{"compound": "a-InZnO (In:Zn = 1:3)", "system": "O atom (of those within 4 Å) whose 1s level changes most at an O vacancy holding one H (charge +1)", "method": "LAK ΔSCF on r2SCAN geometries", "remark": "not checked against measurements; a learned potential made the glass; some sites aren't minima in HSE06; some sites include a lasting rearrangement of the glass", "1σ scatter in ΔEB(O 1s) over 12 sites [eV]": 0.36}
{"compound": "NbSi2(10-12) slab with one Mg atom substituted at the Nb site 3.3 Å below its Si-terminated surface", "method": "RPBE on rescaled rev-vdW-DF2 geometries", "remark": "the same calculation in rev-vdW-DF2 missed its lab check on pure metals", "energy to replace one niobium atom with magnesium using the elemental solids as reservoirs [eV]": 2.56, "solute segregation energy (zero at the corresponding site 4.1 Å deep, negative where this site is more stable) [eV]": -0.32}
{"compound": "LaRu2Si2", "space_group": "I4/mmm", "system": "r2SCAN structure", "method": "r2SCAN + Boltzmann transport with a constant relaxation time", "remark": "this method missed its lab check on Hall coefficients for a constant mean free path; so anisotropic that a polycrystal's value can lie far from the mean", "ordinary Hall effect (OHE) coefficient in a weak a-axis magnetic field at 295 K (negative for electrons) [×10⁻¹⁰ m³/C]": 3.81, "low-field ordinary RH (295 K, H ∥ c) [×10⁻¹⁰ m³/C]": 5.06, "295 K ordinary Hall coeff. (low field, avg. over directions, − for electrons, + for holes) [×10⁻¹⁰ m³/C]": 4.23}
{"compound": "one Ir adatom on free-standing monolayer 1H-MoS2 with one Mo replaced by Re", "method": "HSE06+rVV10 on r2SCAN+rVV10 geometries", "remark": "the same calculation in r2SCAN+rVV10 missed its lab check", "adsorption energy at the most stable site, relative to the isolated atom (positive = bound) [eV]": 4.07, "transition-state energy relative to the isolated atom, for passage through the sheet [eV]": -1.14, "most favorable site energy, adatom on the perfect sheet as reference [eV]": -1.04, "energy of the penetration transition state referenced to the adatom on the pristine sheet [eV]": 1.89}
{"compound": "H/Si(111) (initially one H atop each surface Si) with 1.7 × 10¹⁴ cm⁻² of added HCl", "system": "recoil ejection of SiH2 from the surface, kick along the outward normal to the group SiH2 as a whole, which has 2 Si-Si bonds to the surface and whose Si lies 0.93 Å below the highest atom, 1.15 nm² cell at 0 K", "method": "r2SCAN molecular dynamics", "remark": "this method missed its lab check on differences between elements' cohesive energies; the threshold for a recoil of one of its atoms alone could be quite different", "min. recoil energy required for ejection [eV]": 6.35, "threshold recoil energy normalized to the frozen-atom removal energy": 1.27}
{"compound": "antipolar orthorhombic (Pbca) ZrO2 with Ce on 12.5% of the cation sites, with the dopants filling adjacent cation planes in turn, normal to the polar phase's a axis", "system": "stress-free, Zr28Ce4O64 cell", "method": "LDA", "shortest pseudocubic lattice parameter [angstrom]": 5.041, "bpc (apc ≤ bpc ≤ cpc) [angstrom]": 5.074, "long-axis lattice parameter of the pseudocubic cell [angstrom]": 5.248}
{"compound": "B-substituted GaN in the layered hexagonal phase, kept flat, with B at 6.25% cation-site occupancy", "system": "stress-free, one quasi-random Ga45B3N48 cell", "method": "r2SCAN+rVV10", "remark": "the same calculation in HSE06 missed its lab check", "calculated E_gap (counting any defect levels) [eV]": 2.23}
{"compound": "gas-phase ligand exchange MoO2(acac)2 + AlH3 → MoH(O)2(acac) + AlH2(acac)", "system": "acac: acetylacetonate", "method": "ωB97X-D3(BJ)", "r(Mo–O) of the reacting bond in the first reactant [angstrom]": 2.00, "Mo–O Mayer bond order in the first reactant (reacting bond)": 0.95, "Mo Hirshfeld charge (first reactant) [e]": 0.93, "separation between the Al and H atoms of the second reactant's reacting bond [angstrom]": 1.59, "BO_Mayer(Al–H) of the reacting bond in reactant 2": 0.95, "net atomic charge of Al in the second reactant from Hirshfeld analysis [e]": 0.49}
{"compound": "(Zn, V)-codoped w-AlN with Zn on 4.17% and V on 2.08% of cation sites", "system": "stress-free, one quasi-random Al45Zn2VN48 cell, single domain", "method": "LDA", "remark": "not checked against measurements", "stiffness tensor element c11 [GPa]": 383, "stiffness tensor element c12 [GPa]": 144, "stiffness tensor element c13 [GPa]": 115, "stiffness tensor element c33 [GPa]": 355, "stiffness tensor element c44 [GPa]": 110}
{"compound": "hexagonal Ru", "space_group": "P63/mmc", "system": "(10-10) surface, 16.4 Å slab, relaxed in the 1×1 cell, cut between atomic planes 1.56 Å apart", "method": "r²SCAN", "remark": "r2SCAN probably overstates the clean faces' magnetism", "work function Φ [eV]": 4.75, "experimental value": "Ru (hcp, P63/mmc): work function 5.14 eV (single crystal, (10-10) face)"}
{"compound": "the gas-phase ion-pair formation e⁻ + TaCl3(NH2) → TaCl3⁺ + NH2⁻ + e⁻", "method": "ωB97M-V//ωB97X-D3(BJ)", "remark": "not checked against measurements", "thermochemical threshold at 0 K [eV]": 11.03}
{"compound": "clean (100)-oriented TiN surface", "system": "reaction MeSO3H → O3SMe* + H* (by O-H scission, with the H going to the surface's N; MeSO3H = methanesulfonic acid), 1.16 nm² cell, gas at 10 Pa", "method": "transition-state theory on r2SCAN+rVV10", "remark": "this method missed its lab check on sticking probabilities; its electronic state is in doubt; no saddle was found; the product can fall back, so it assumes a further step that takes 1 s", "log10 of net reaction events per site per second at 150 °C, disregarding competing reactions": 4.4, "log10 of net reaction events per site per second at 250 °C, disregarding competing reactions": 4.4, "log10 of net reaction events per site per second at 350 °C, disregarding competing reactions": 4.3, "log10 of net reaction events per site per second at 450 °C, disregarding competing reactions": 3.2}
{"compound": "hexagonal SiC", "space_group": "P63mc", "system": "Na occupying an interstitial site at a (5,3)-type triple Shockley fault lying in the (0001) plane, 4H polytype, Zhdanov numbers counted towards the Si face, charge +1, relative to its lowest site in the bulk on the polar fault's lower-energy side", "method": "HSE06 on r2SCAN geometries (VASP)", "remark": "not checked against measurements; uncertain by about 0.01 eV from the potential step across the fault", "defect site energy at a distance of 2.2 Å from the central plane of the fault in the anion-face direction (coordination: 4 C) [eV]": 1.513, "site energy E_site for a position adjacent to 3 C and 3 Si, offset 2.5 Å from the middle of the fault toward the cation-polar face [eV]": 0.193}
{"compound": "reaction MoO2Cl2(g) + 3/2 Si2H6(g) → Mo(s) + SiCl2(g) + 2 SiO(g) + 9/2 H2(g)", "method": "ωB97M-V with measured sublimation enthalpies", "remark": "this method missed its lab check", "ΔH_rxn(298 K) [eV]": 0.91}
{"compound": "P substituting for Cu at the coincidence interface of Al-terminated θ-CuAl2(001) with two sheets of graphene", "system": "most stable site, one solute atom per 1.08 nm², matched at 3:20 surface cells, rotated by 15°, graphene strained by 3.5% and -0.4%", "method": "r2SCAN+rVV10", "remark": "an idealized interface, with no sites tried inside the graphene", "smallest P-Al spacing around the P solute [angstrom]": 2.41, "smallest P-C spacing around the P solute [angstrom]": 3.08, "site volume of the P solute from Voronoi tessellation [Å3]": 18.5}
{"compound": "RuO4 on C2H5-covered, Al-terminated RuAl(100) (C2H5 coverage 4.7 nm⁻²)", "system": "1.07 nm² cell", "method": "r2SCAN+rVV10//rev-vdW-DF2", "remark": "the same calculation in rev-vdW-DF2 missed its lab check on clean surfaces; the layer rearranges into a higher form than its reference, and a lower one may exist", "adsorbate binding energy (negative = attractive) [eV]": -6.94}
{"compound": "O-bound tris(dimethylamido)molybdenum fragment from the reaction of Mo(NMe2)4 with surface O-H (byproduct HNMe2) on amorphous SiO2 having 4.1 OH per nm²", "system": "reaction Mo(NMe2)3* + H2 → MoH(NMe2)2* + HNMe2, 1.45 nm² cell, gas at 10 Pa", "method": "transition-state theory on rev-vdW-DF2//r2SCAN+rVV10", "remark": "not checked against measurements; a structure isn't fully relaxed; one patch of a glass that a learned potential made; the adsorbed molecule has a nearly broken bond; the slab has a lower form", "Arrhenius activation energy of the reaction from the adsorbed state at 250 °C [eV]": 1.02, "log10 k_fwd (k_fwd in s⁻¹, adsorbed reactant) at 250 °C": 3.9}
{"compound": "reaction SiHN(CH3)2* → N(CH3)2* + SiH* on Si-terminated MnP-type RhSi(011) (axes b < a < c)", "method": "rev-vdW-DF2", "TS N···Si distance (bond cleavage) [angstrom]": 2.65, "TS imaginary mode frequency with a frozen slab (absolute value) [cm^-1]": 126, "net atomic Bader charges summed over the adsorbate in the transition state [e]": -0.04, "ZPVE correction to the forward barrier height [eV]": -0.06}
{"compound": "beta-Si3N4", "space_group": "P63/m", "system": "C on Si's site next to a vacancy of N, in its lowest form at each charge", "method": "DD-r2SCAN", "remark": "the supercell may bias an open shell's anisotropy; not checked against measurements", "slope of the defect formation energy versus biaxial strain in the (001) plane (tensile positive) for charge state 0 [meV/%]": 178, "lowest slope of formation energy vs. tensile strain among defect orientations, uniaxial stress along [100], charge 0 [meV/%]": -56, "dE_f/dε for uniaxial stress ∥ [100] (ε > 0 in tension, q = 0, max. over orientations) [meV/%]": 219}
{"compound": "GaN", "system": "antimony-on-nitrogen substitution, in its lowest form at each charge", "method": "r²SCAN", "remark": "the spin is unsure; not checked against measurements", "lowest principal value of the elastic dipole tensor for q = +2, EF = E_VBM (positive = expansive) [eV]": 28.5, "elastic dipole tensor, middle principal component, q = +2, EF at VBM, positive if the defect expands the lattice [eV]": 28.5, "highest principal component of the elastic dipole tensor, P_max (charge state +2, Fermi level at the valence band maximum, positive for expansion of the host) [eV]": 31.6}
{"compound": "monoclinic P21/c Hf0.5Zr0.5O2 with 6.25% cation-site Fe doping and 1.56% of O sites vacant for charge compensation", "system": "stress-free, one quasi-random Hf15Zr15Fe2O63 cell", "method": "r2SCAN+rVV10", "remark": "not checked against measurements", "average high-frequency dielectric constant ε∞": 4.81}
{"compound": "polar orthorhombic Hf0.5Zr0.5O2 (space group 29) with cation-site Ca at 9.38% and compensating O vacancies on 4.69% of the O sublattice", "system": "stress-free, one quasi-random Zr15Hf14Ca3O61 cell", "method": "r2SCAN+rVV10", "remark": "a more distorted form of the stress-free polar phase is lower", "average Bader charge of Ca [e]": 1.58, "average Bader charge of Hf [e]": 2.72, "average Bader charge of Zr [e]": 2.68, "average Bader charge of O [e]": -1.36}
{"compound": "a shorted capacitor of wurtzite AlN (0001) between Ni-ended NiSi2(001) electrodes", "system": "8 cation planes thick, fluorite-type NiSi2 strained to fit the film, abrupt single-domain model", "method": "r2SCAN+rVV10", "remark": "not checked against measurements", "electrode ε2 (lower principal value, matched to film, tensile +) [%]": 0.0, "first principal strain ε1 of the electrode lattice-matched to the film (tension positive) [%]": 3.9}
{"compound": "transition state in the aqueous cleavage of the Ti-O bond of TiF3-OTi(OH)3 (a cluster model of TiO2) by water", "system": "3 further explicit waters, in pure water, hydrolysis; at this point: Ti-O breaks", "method": "B3LYP-D4/C-PCM", "r(Ti–O_leaving) [angstrom]": 3.026, "magnitude of the imaginary vibrational frequency [cm^-1]": 98}
{"compound": "a shorted capacitor of polar (Pca21) Hf0.5Zr0.5O2 (111) between W-ended WN(0001) electrodes", "system": "6 cation planes thick, ordered alloy, NiAs-type WN strained to fit the film, abrupt single-domain model, polarization counted from cubic fluorite", "method": "TASK on r2SCAN+rVV10 geometries", "remark": "the same calculation in HSE06 missed its lab check", "φBn at the interface where P points from the electrode into the film [eV]": 1.69, "electron Schottky barrier height with polarization pointing toward the interface [eV]": 2.36, "hole SBH at the interface on the tail side of the polarization vector [eV]": 3.61, "EF − EV at the interface that the polarisation points towards [eV]": 2.94}
{"compound": "gas-phase protolysis Mo(CH2CHCH2)Cp(CO)2 + HCOOH → Mo(HCOO)Cp(CO)2 + CH3CHCH2", "method": "transition-state theory with Eckart tunneling on PW6B95-D3(BJ)//ωB97X-D3(BJ)", "remark": "the same calculation in ωB97M-V missed its lab check on rates; a lower saddle may exist", "log₁₀ of the rate coefficient in cm³ molecule⁻¹ s⁻¹ at 100 °C in the high-pressure limit": -31.2, "log₁₀ of the rate coefficient in cm³ molecule⁻¹ s⁻¹ at 200 °C in the high-pressure limit": -27.7, "log₁₀ of the rate coefficient in cm³ molecule⁻¹ s⁻¹ at 300 °C in the high-pressure limit": -25.3, "log₁₀ of the rate coefficient in cm³ molecule⁻¹ s⁻¹ at 400 °C in the high-pressure limit": -23.6}
{"compound": "(111) surface of copper, initially bare, with 4.6 hydrogen atoms added per square nanometer", "system": "recoil ejection of H from the surface, kick along the outward normal to the H atom, which has 3 H-Cu bonds to the surface and is outermost, 0.66 nm² cell at 0 K", "method": "RPBE on r2SCAN geometries", "remark": "the same calculation in r2SCAN missed its lab check on differences between elements' cohesive energies", "ΔE for removal of neutral H to infinity (all atoms frozen) [eV]": 2.37}
{"compound": "hydroxylated cubic bixbyite In2O3(111) (3.4 bridging OH/nm²)", "system": "Si atom (in C3H9Si; bonded to 3 C, and to O of the surface) of the adsorbed product of the step O-H* + SiMe3(NMe2) → O-SiMe3* + HNMe2, coverage 0.56 per nm²", "method": "HSE06 ΔSCF on r2SCAN+rVV10 geometries", "remark": "its lab check passed, but had no case like this; the product may have lower forms", "Si 2p3/2 core-level binding energy (CLBE, from the surface's pre-adsorption vacuum level, aligned to one measured peak) [eV]": 104.90}
{"compound": "amorphous TiO2 with 4.1 OH/nm²", "system": "reaction O-H* + Ru(PhEt)(Et-chd) → O-Ru(Et-chd)(PhEt·H)* (Ru(PhEt)(Et-chd) = (1-ethyl-1,4-cyclohexadiene)(ethylbenzene)ruthenium), 1.46 nm² cell, gas at 10 Pa", "method": "transition-state theory on optB88-vdW//r2SCAN+rVV10", "remark": "r2SCAN+rVV10 missed its lab check on sticking probabilities; a higher saddle may lie on the way; a lower path may exist; crowded by its periodic images; one patch of a glass that a learned potential made; the product can fall back, so it assumes a further step that takes 1 s; the saddle covers only part of the step; with estimated vibrations", "log10 of net reaction events per site per second at 150 °C, disregarding competing reactions": -4.3, "log10 of net reaction events per site per second at 250 °C, disregarding competing reactions": -4.0, "log10 of net reaction events per site per second at 350 °C, disregarding competing reactions": -5.6, "log10 of net reaction events per site per second at 450 °C, disregarding competing reactions": -7.0}
{"compound": "tetragonal Hf0.5Zr0.5O2:Ga,V (P42/nmc, 9.38% Ga and 9.38% V relative to all cations)", "system": "stress-free, one quasi-random Hf13Zr13Ga3V3O64 cell", "method": "HSE", "remark": "not checked against measurements; the tetragonal cell is distorted, and is tetragonal only on average", "average high-frequency dielectric constant ε∞": 4.59}
{"compound": "loss of H⁺ from [MnF(H2O)5]²⁺ to form [MnF(OH)(H2O)4]⁺ in aqueous solution", "method": "ωB97M-V/SMD//B3LYP-D4 with 12 explicit outer waters", "remark": "this method missed its lab check; the method's mean absolute error on like measurements is 1.6 log units", "acid ionization constant (pK_a) at 25 °C": -0.5, "standard molar Gibbs energy of reaction at 25 °C [kJ mol⁻¹]": -2.6}
{"compound": "an isolated pair of neutral Li and Ir atoms", "system": "lowest electronic state found, relative to the separate atoms", "method": "scalar-relativistic CCSD(T)", "remark": "not checked against measurements", "interaction energy ΔE_int at 0.4 Å [eV]": 715.1, "interaction energy ΔE_int at 0.45 Å [eV]": 510.5, "interaction energy ΔE_int at 0.5 Å [eV]": 371.2, "interaction energy ΔE_int at 0.6 Å [eV]": 206.2}